Simulation summary

We ran r2SCAN+rVV10 on Ca2PbI6 in P-3m1 and found that its enthalpy of formation is -1.48 eV per atom.

When LuAgOTe in P4bm is calculated with r2SCAN+D4, the calculated density is 9.05 g/cm^3 and the energy relative to competing phases is 58 meV/atom.

When ScAgSn in P63mc is calculated with DFT (r2SCAN), the elastic shear modulus is 42 GPa and the Young's modulus E is 108 GPa.

When NaNiOsO4 in P2/c is calculated with r2SCAN+U, the net spin moment is 0.00 μB per atom.